With DFT-PBEsol, we obtain for the La₂NBi (100) surface (space group P4/nmm) (4.8 Å slab) an ionization energy of 3.06 eV.